DFT results

Crystal  Space group  System  Functional  Remark  Result
TiNb2AlC2  P3m1  neutral Al on the Ti site (6-fold site), 48-atom cell  PBEsol  -  mean radial displacement of the defect's first coordination shell (positive outward) -0.007 angstrom; largest displacement of a host atom 0.015 angstrom
ordered InSe0.5S0.5  R3m  2D sheet, 1 layer  r²SCAN+D3(BJ)  doubtful: it includes the strain energy of another functional's geometry  formation energy from the elements -0.6 eV/atom
MoB4  Immm  (110) surface, 10.1 Å film  LDA (VWN)  -  density of states N(E) averaged over approximately EF ± 0.2 eV 0.243 states/eV per atom
PbCl2  Fm-3m  neutral Cl vacancy, 24-atom cell, Cl-rich  PBEsol  -  formation energy 3.3 eV
Ga2AlPAs2  P3m1  -  PBEsol  -  cell length a 3.957 angstrom; cell length c 9.688 angstrom
Al3P2As  Cm  -  LAK  doubtful  electron effective mass 0.34 m_e
SnSi9  R3m  Sb substituting for Sn, 1 in 4  GFN1-xTB (tight binding)  -  calculated max. energy gap near EF 0.307 eV; calculated ε(lowest unoccupied) − ε(highest occupied) 0.000 eV
NiAg2Al3 (110) surface  P4/mmm  6.3 Å film  PBE  -  surface energy per unit area 1.0 J/m^2
Sn4TeS3Se4  P3m1  sheet, 1 layer  PBE+D3(BJ)  -  orientationally averaged effective hole mass (harmonic average) 0.425 m_e
hcp Ru (0001) surface  -  8.5 Å film  PBEsol  -  surface energy per unit area 3.1 J/m^2
GaAlO3  Pmn21  -  PBEsol  -  formation energy from the elements -2.4 eV/atom
tetragonal Fe2As (100) surface  P4/nmm  5.5 Å film  PET-OMat-S (machine-learned potential)  -  surface energy per unit area 1.4 J/m^2